Crystal; Theory; Remark; Result
Al-doped SnO₂ (10^17 cm⁻³) grown at 1100 °C with an anion share of 1; VASP (PBEsol with hybrid band edges); -; acceptor transition level relative to the VBM 1.02 eV
Mg-doped GaN (10^15.5 cm⁻³) grown at 900 °C with an anion share of 1; HSE (33% exact exchange); -; acceptor transition level relative to the VBM 0.461 eV
AlN with 2% GaN, doped with 10^16.2 cm⁻³ Mg, grown at 1250 °C with anion share 1 and 10^0 bar of hydrogen, annealed at 1250 °C; VASP (PBEsol with hybrid band edges); hydrogen from H2 or its compound with the anion, whichever gives it the lower chemical potential; acceptor transition level relative to the VBM 1.20 eV
aluminum-doped GeO₂ with a dopant concentration of 10^18 cm⁻³, grown at 700 °C with anion share 0.8 and a hydrogen partial pressure of 10^0 bar; VASP (PBEsol); hydrogen from H2 or its compound with the anion, whichever gives it the lower chemical potential; acceptor transition level relative to the VBM 0.112 eV
Ga₂O₃ grown in a hydrogen ambient (10^−2 bar, 800 °C, anion share 1) with Mg at a doping level of 10^16.7 cm⁻³ and given a post-growth anneal at 700 °C; VASP (PBEsol with hybrid band edges); hydrogen from H2 or its compound with the anion, whichever gives it the lower chemical potential; acceptor transition level relative to the VBM 1.14 eV
magnesium-doped CuScO₂ with a dopant concentration of 10^19.6 cm⁻³, annealed at 450 °C after growth at 580 °C, an anion share of 1, a copper share of 1 and a hydrogen partial pressure of 10^−1 bar; our DFT code (r2SCAN); hydrogen from H2 or its compound with the anion, whichever gives it the lower chemical potential; acceptor transition level relative to the VBM 0.256 eV
Li-doped Cu₂O (10^20.5 cm⁻³) grown at 1100 °C with an anion share of 0.65; our DFT code (r2SCAN); -; acceptor transition level relative to the VBM 0.145 eV
Si, doped with 10^19.7 cm⁻³ Ga, grown at 1200 °C; HSE (25% exact exchange in Si, 33% in Ge); -; acceptor transition level relative to the VBM 0.0513 eV
10^18.3 cm⁻³ Al-doped 4H-SiC from growth at 1600 °C and anion share 1; HSE06 with charged-cell correction; -; acceptor transition level relative to the VBM 0.213 eV
Li-doped CdTe (10^20.5 cm⁻³) grown at 1000 °C with an anion share of 1; HSE (33% exact exchange) with PBEsol spin-orbit shift; -; acceptor transition level relative to the VBM 0.0498 eV
lithium-doped ZnO with a dopant concentration of 10^20 cm⁻³, grown at 1300 °C with anion share 1 and a hydrogen partial pressure of 10^−0.5 bar; HSE (33% exact exchange) with charged-cell correction; hydrogen from H2 or its compound with the anion, whichever gives it the lower chemical potential; acceptor transition level relative to the VBM 0.499 eV
Nb-doped MoS₂ (10^20.5 cm⁻³) grown at 1100 °C with an anion share of 0.85; HSE06 with charged-cell correction; -; acceptor transition level relative to the VBM 0.167 eV
CuGaSe2, doped with 10^15 cm⁻³ Zn, grown at 950 °C with anion share 1 and copper share 0.9; VASP (PBEsol); -; "acceptor transition level relative to the VBM 0.0408 eV; supersaturation in energy terms -1.71 eV"
GaSb grown in a hydrogen ambient (10^−3 bar, 700 °C, anion share 0.75) with Zn at a doping level of 10^19.95 cm⁻³ and given a post-growth anneal at 500 °C; HSE (33% exact exchange) with PBEsol spin-orbit shift; -; acceptor transition level relative to the VBM 0.0106 eV
CuInSe2, doped with 10^19 cm⁻³ Zn, grown at 850 °C with anion share 0.85 and copper share 1; our DFT code (r2SCAN); -; "acceptor transition level relative to the VBM 0.0386 eV; decimal logarithm of the solubility in atoms per cubic centimetre 21.35; supersaturation in energy terms -0.576 eV"
Na-doped SnSe (10^17 cm⁻³) grown at 490 °C with an anion share of 1; HSE (33% exact exchange); -; acceptor transition level relative to the VBM 0.00300 eV
3C polytype of SiC containing 10^19 Al dopant atoms/cm³ after 1800 °C growth in a 10^−1 bar hydrogen ambient with anion share 0.5 followed by annealing at 1200 °C; HSE06 defect energies with charge correction; hydrogen from H2 or its compound with the anion, whichever gives it the lower chemical potential; acceptor transition level relative to the VBM 0.0999 eV
WS₂ grown in a hydrogen ambient (10^−3.5 bar, 1050 °C, anion share 0.6) with Nb at a doping level of 10^20.32 cm⁻³ and given a post-growth anneal at 600 °C; HSE06 with PBEsol spin-orbit shift; hydrogen from H2 or its compound with the anion, whichever gives it the lower chemical potential; acceptor transition level relative to the VBM 0.177 eV
Be-doped BAs (10^19.43 cm⁻³) grown at 700 °C with an anion share of 0.25; HSE (25% exact exchange, 33% in cubic BN); -; acceptor transition level relative to the VBM 0.0488 eV
Ge, doped with 10^20.5 cm⁻³ Ga and 10^20.15 cm⁻³ Sb, grown at 900 °C; VASP (PBEsol); -; "acceptor transition level relative to the VBM 0.00790 eV; decimal logarithm of the solubility in atoms per cubic centimetre 21.02"
Mg/In co-doped cubic GaN (10^15 cm⁻³ Mg, 10^19 cm⁻³ In) annealed at 850 °C after growth at 860 °C, anion share 1 and a hydrogen pressure of 10^0 bar; VASP (PBEsol with hybrid band edges); hydrogen from H2 or its compound with the anion, whichever gives it the lower chemical potential; acceptor transition level relative to the VBM 0.127 eV
Zn-doped GaSb (10^20.6 cm⁻³) grown at 700 °C with an anion share of 0.73; HSE (33% exact exchange) with PBEsol spin-orbit shift; -; acceptor transition level relative to the VBM 0.0106 eV
sample of AlN with 10^15.7 Mg and 10^19 In dopant atoms per cubic centimeter that was grown at 900 °C (anion share 1, hydrogen pressure 10^0 bar) before annealing at 850 °C; VASP (PBEsol with hybrid band edges); hydrogen from H2 or its compound with the anion, whichever gives it the lower chemical potential; acceptor transition level relative to the VBM 1.22 eV
GaN with 15% AlN, doped with 10^16.7 cm⁻³ Mg, grown at 1050 °C with anion share 0.9 and 10^−2 bar of hydrogen, annealed at 800 °C; VASP (PBEsol); hydrogen from H2 or its compound with the anion, whichever gives it the lower chemical potential; acceptor transition level relative to the VBM 0.223 eV
GeO2 with 45% SnO2, doped with 10^16 cm⁻³ Al, grown at 1300 °C with anion share 1; VASP (PBEsol with hybrid band edges); -; acceptor transition level relative to the VBM 0.632 eV
BP, doped with 10^18.1 cm⁻³ Be, grown at 1100 °C with anion share 0.58 and 10^−1 bar of hydrogen, annealed at 700 °C; HSE06 (33% exact exchange in cubic BN) with charge corrections; -; acceptor transition level relative to the VBM 0.0820 eV
AlN grown in a hydrogen ambient (10^0 bar, 1100 °C, anion share 1) with Mg at a doping level of 10^16 cm⁻³ and given a post-growth anneal at 850 °C; VASP (PBEsol); hydrogen from H2 or its compound with the anion, whichever gives it the lower chemical potential; acceptor transition level relative to the VBM 0.253 eV
Li-doped SnS (10^18.75 cm⁻³) grown at 400 °C with an anion share of 0.8; HSE (33% exact exchange) with charged-cell correction; -; acceptor transition level relative to the VBM 0.00139 eV
400 °C-annealed InAs with a GaAs content of 47% and zinc doping of 10^18.7 cm⁻³ (growth conditions: 900 °C, anion share 0.6, 10^−1 bar hydrogen); HSE (33% exact exchange) with PBEsol spin-orbit shift; -; acceptor transition level relative to the VBM 0.0198 eV
Nb-doped WSe₂ (10^20.65 cm⁻³) grown at 1100 °C with an anion share of 0.5; HSE06 with charged-cell correction; -; acceptor transition level relative to the VBM 0.139 eV
Mg-doped GaP (10^17.4 cm⁻³) grown at 850 °C with an anion share of 0.7; HSE (33% exact exchange) with charged-cell correction; -; acceptor transition level relative to the VBM 0.0392 eV